Computed values

Mn diffusion along the Σ13 (510)[001] symmetric tilt grain boundary in fcc Cu / RPBE (remark: the same calculation in r2SCAN missed its lab check) / migration barrier of the pair of substitutional Mn and a vacancy on Cu sites (along [001]): 1.00 eV / migration barrier of the pair of substitutional Mn and a vacancy on Cu sites (along [1-50]): 1.41 eV / migration barrier of the Mn interstitial or interstitialcy (along [001]): 0.65 eV / migration barrier of the Mn interstitial or interstitialcy (along [1-50]): 1.69 eV